First-principles data

PET-MAD-S 1.6 (machine-learned potential) gives rhombohedral Zn₅S₂Se₂Te (space group R3m, No. 160) a volume of 22.6 Å^3/atom.